First-principles data

## He + Y system (two neutral atoms in free space), sign convention: + for a positive Y end, state: lowest found
scalar-relativistic r2SCAN results
dipole moment at R = 1.3 Å: 0.58 D
dipole moment at R = 1.4 Å: 0.16 D
dipole moment at R = 1.5 Å: -0.22 D
dipole moment at R = 1.6 Å: -0.54 D
dipole moment at R = 1.8 Å: -1.01 D
dipole moment at R = 2 Å: -1.27 D

## gaseous CF3I
PBE0-D3(BJ) results
μ: 0.75 D
E_HOMO: -8.29 eV
calculated energy difference between the LUMO and the HOMO: 6.42 eV
ZPE: 36.9 kJ/mol
standard absolute molar entropy, 298 K: 307 J/(mol K)
harmonic frequency of the strongest IR band: 1081 cm⁻¹

## Br + Os system (two neutral atoms in free space), sign convention: + for a positive Os end, state: lowest found
scalar-relativistic r2SCAN results
dipole moment at R = 0.35 Å: -2.33 D
dipole moment at R = 0.4 Å: -0.93 D
dipole moment at R = 0.45 Å: -1.32 D
dipole moment at R = 0.5 Å: -3.73 D
dipole moment at R = 0.6 Å: -3.06 D
dipole moment at R = 0.7 Å: -2.51 D

## gaseous Os(acac)3, from the crystal with space group P21/c, 4 formula units per primitive cell, hypothetical packing copied from the Ru analogue, an ordered model of a disordered crystal
rev-vdW-DF2 results
μ: 0.79 D
Os-O bond length (avg.): 2.010 angstrom

## gaseous MgCpPh
PBE0-D3(BJ) results
μ: 1.25 D
E_HOMO: -6.80 eV
calculated energy difference between the LUMO and the HOMO: 6.31 eV
ZPE: 456.3 kJ/mol
standard absolute molar entropy, 298 K: 438 J/(mol K)
harmonic frequency of the strongest IR band: 804 cm⁻¹

## gaseous BCl2(O2CH), name: dichloro(formato)borane
ωB97M-V without VV10//ωB97X-D3(BJ) results
dipole moment μ: 1.83 D

## gaseous ZnC11H17, the monomer of Zn2(C11H17)2 (C11H17 has SMILES CCc1c(C)c(C)[c-](C)c1C), from the crystal with space group P-1, 2 formula units per primitive cell
rev-vdW-DF2 results
μ: 0.87 D

## an isolated pair of neutral C and As atoms, lowest electronic state found, positive if the As end is positive
scalar-relativistic r2SCAN results
dipole moment at R = 0.125 Å: 2.29 D
dipole moment at R = 0.15 Å: 1.92 D
dipole moment at R = 0.2 Å: 1.07 D
dipole moment at R = 0.25 Å: 0.63 D
dipole moment at R = 0.3 Å: 0.35 D
dipole moment at R = 0.35 Å: -3.07 D